Computed values

[SOGGA11-X] Cs2IrKO6 (Fm-3m): theoretical E_gap = 3.2 eV
[HSE06+D3(BJ)] sulphur (C2221): theoretical E_gap = 2.7 eV; vs expt.: S (Fddd): band gap 2.6 eV (300 K)